Task: estimate the r2SCAN+rVV10 result for an isolated slab with 8 metal-atom layers built from bulk ferroelectric Pca21 HfO2 in the (011) orientation (polar axis [001], HF-covered surfaces (1 HF/37 Å² each)) (remark: not checked against measurements; it may have no barrier to the lower form; only metastable).
Answer: cation layer 7–8 spacing (numbering from the +P face) 1.582 Å